DFT results

An isolated sheet of PbBrCl (lead bromochloride) was studied in DFT (PBE) (remark: doubtful: the cell and its end members may not have kept one structure), where its ΔE_mix vs. isostructural 2D PbBr2 and 2D PbCl2 equals 0.528 meV per atom.